Calculations on PuF4 (Ccc2) with PBE0 yield an Eg (PBE0) of 4.59 eV. Calculations on LuAP (LuAlO3) with PBE0 yield an Eg (PBE0) of 8.50 eV.